With PBEsol on HSE06 geometries, we obtain for a zinc substitutional on gallium paired with a chlorine substitutional on oxygen in β-gallium oxide (charge +1, spin 1/2, on the Ga site with 4 O at a mean 1.84 Å and the O site with 3 Ga at a mean 1.91 Å, about C1 symmetry, nucleus: Cl with 1 Zn at 2.31 Å and 2 Ga at 2.35 to 2.37 Å, part of the defect, 3.18 Å from the atom with the most spin) (remark: the isotropic part lacks core polarization; in a test radical the isotropic part was over 25% off the all-electron value) a ³⁵Cl isotropic hyperfine coupling constant of -0.22 MHz and an axial part b of the chlorine-35 hyperfine interaction (where A∥ = a + 2b) of 1.38 MHz.